DFT results

## tetragonal Co2 Pd1 Pt1 Si2 [P4mm]
r2SCAN+rVV10 results
density of states N(E) averaged over approximately EF ± 0.4 eV: 0.807 states/eV per atom